Computed values

## wz-GaN with a cation-site Y concentration of 16.7%, (0001) thin film under -2% biaxial strain, one quasirandom Ga₄₀Y₈N₄₈ supercell, monodomain state
r2SCAN+rVV10 results
clamped-ion e33: -0.96 C/m²
piezoelectric tensor component e33, internal-displacement contribution: 1.86 C/m²
C33 (clamped-ion): 414 GPa

## Ru(10-11) with adsorbed CCCHCC
optB88-vdW//rev-vdW-DF2 results
remark: the same calculation in rev-vdW-DF2 missed its lab check
ΔEf [CH₄(g)/H₂(g) reference]: 5.60 eV